DFT results

CaSe2Sr (R-3m, rhombohedral) by r²SCAN+rVV10 and r²SCAN => wavenumber of the most intense infrared band 170 1/cm, integrated IR intensity (strongest peak) 608 km/mol, sum of IR intensities 984 km/mol, maximum polar-mode LO frequency ωLO 255 1/cm
β-lithium vanadyl arsenate by r²SCAN+U and HSE06 => wavenumber of the most intense infrared band 791 1/cm, integrated IR intensity (strongest peak) 1228 km/mol, sum of IR intensities 6826 km/mol, maximum polar-mode LO frequency ωLO 1025 1/cm
La2CoGeO6 (P21/c) by r²SCAN+U and HSE06 => wavenumber of the most intense infrared band 375 1/cm, integrated IR intensity (strongest peak) 1370 km/mol, sum of IR intensities 8595 km/mol, maximum polar-mode LO frequency ωLO 667 1/cm
OSiSr3 (Imma, orthorhombic) by r²SCAN+rVV10 and r²SCAN => wavenumber of the most intense infrared band 137 1/cm, integrated IR intensity (strongest peak) 803 km/mol, sum of IR intensities 3939 km/mol, maximum polar-mode LO frequency ωLO 363 1/cm
Al4CuGaSe8 (P-42m, tetragonal) by DFT-r2SCAN => wavenumber of the most intense infrared band 360 1/cm, integrated IR intensity (strongest peak) 1504 km/mol, sum of IR intensities 4115 km/mol, maximum polar-mode LO frequency ωLO 424 1/cm
Ag2S2O7 (P-1) by DFT-r2SCAN => wavenumber of the most intense infrared band 1182 1/cm, integrated IR intensity (strongest peak) 1274 km/mol, sum of IR intensities 6111 km/mol, maximum polar-mode LO frequency ωLO 1319 1/cm
Al4MgO7 (C2/c, monoclinic) by DFT-r2SCAN => wavenumber of the most intense infrared band 747 1/cm, integrated IR intensity (strongest peak) 1148 km/mol, sum of IR intensities 7924 km/mol, maximum polar-mode LO frequency ωLO 995 1/cm
AlO3Ti (P1, triclinic) by r²SCAN+U and HSE06 => wavenumber of the most intense infrared band 484 1/cm, integrated IR intensity (strongest peak) 728 km/mol, sum of IR intensities 4891 km/mol, maximum polar-mode LO frequency ωLO 819 1/cm
CF2Sc2 (P-3m1, trigonal) by r²SCAN+rVV10 and r²SCAN => wavenumber of the most intense infrared band 438 1/cm, integrated IR intensity (strongest peak) 3571 km/mol, sum of IR intensities 6698 km/mol, maximum polar-mode LO frequency ωLO 704 1/cm
Sr(SCN)2 (C2/c) by DFT-r2SCAN => wavenumber of the most intense infrared band 2099 1/cm, integrated IR intensity (strongest peak) 1422 km/mol, sum of IR intensities 2957 km/mol, maximum polar-mode LO frequency ωLO 2133 1/cm
BaMgCrF7 (P21/c) by r²SCAN+U and HSE06 => wavenumber of the most intense infrared band 513 1/cm, integrated IR intensity (strongest peak) 543 km/mol, sum of IR intensities 2744 km/mol, maximum polar-mode LO frequency ωLO 639 1/cm
lithium niobate (C2/c, monoclinic) by DFT-r2SCAN => wavenumber of the most intense infrared band 310 1/cm, integrated IR intensity (strongest peak) 668 km/mol, sum of IR intensities 5615 km/mol, maximum polar-mode LO frequency ωLO 826 1/cm
DyOPZn (R-3m, rhombohedral) by DFT-r2SCAN => wavenumber of the most intense infrared band 295 1/cm, integrated IR intensity (strongest peak) 1039 km/mol, sum of IR intensities 3047 km/mol, maximum polar-mode LO frequency ωLO 568 1/cm
calcium antimonide (Pnma, orthorhombic) by r²SCAN+rVV10 and r²SCAN => wavenumber of the most intense infrared band 164 1/cm, integrated IR intensity (strongest peak) 423 km/mol, sum of IR intensities 1514 km/mol, maximum polar-mode LO frequency ωLO 227 1/cm
KRuO4 (I41/a) by PBEsol+U => wavenumber of the most intense infrared band 875 1/cm, integrated IR intensity (strongest peak) 805 km/mol, sum of IR intensities 1670 km/mol, maximum polar-mode LO frequency ωLO 907 1/cm
AgAlS4Si (I-4, tetragonal) by DFT-r2SCAN => wavenumber of the most intense infrared band 434 1/cm, integrated IR intensity (strongest peak) 981 km/mol, sum of IR intensities 2973 km/mol, maximum polar-mode LO frequency ωLO 560 1/cm
Al4BaO7 (Pmn21, orthorhombic) by DFT-r2SCAN => wavenumber of the most intense infrared band 877 1/cm, integrated IR intensity (strongest peak) 1079 km/mol, sum of IR intensities 7383 km/mol, maximum polar-mode LO frequency ωLO 979 1/cm
gadolinium titanate pyrochlore by DFT-PBEsol => wavenumber of the most intense infrared band 159 1/cm, integrated IR intensity (strongest peak) 4931 km/mol, sum of IR intensities 19823 km/mol, maximum polar-mode LO frequency ωLO 687 1/cm
H2Na3O6Os (P21/m, monoclinic) by r²SCAN and HSE06 => wavenumber of the most intense infrared band 3562 1/cm, integrated IR intensity (strongest peak) 1218 km/mol, sum of IR intensities 6128 km/mol, maximum polar-mode LO frequency ωLO 3589 1/cm
Ba2Na2O2S4U (P-1, triclinic) by DFT-r2SCAN => wavenumber of the most intense infrared band 680 1/cm, integrated IR intensity (strongest peak) 1289 km/mol, sum of IR intensities 4582 km/mol, maximum polar-mode LO frequency ωLO 727 1/cm
B3Ca4DyO10 (Cm, monoclinic) by DFT-r2SCAN => wavenumber of the most intense infrared band 1258 1/cm, integrated IR intensity (strongest peak) 3161 km/mol, sum of IR intensities 13289 km/mol, maximum polar-mode LO frequency ωLO 1365 1/cm
Cr3O8 (C2/m, monoclinic) by r²SCAN+U+rVV10 and HSE06 => wavenumber of the most intense infrared band 706 1/cm, integrated IR intensity (strongest peak) 5354 km/mol, sum of IR intensities 20122 km/mol, maximum polar-mode LO frequency ωLO 1092 1/cm
CoF5Fe (Immm, orthorhombic) by r²SCAN+U and HSE06 => wavenumber of the most intense infrared band 558 1/cm, integrated IR intensity (strongest peak) 732 km/mol, sum of IR intensities 2474 km/mol, maximum polar-mode LO frequency ωLO 751 1/cm
Bi2IO4Tb (P4/mmm, tetragonal) by DFT-r2SCAN => wavenumber of the most intense infrared band 258 1/cm, integrated IR intensity (strongest peak) 4898 km/mol, sum of IR intensities 7636 km/mol, maximum polar-mode LO frequency ωLO 515 1/cm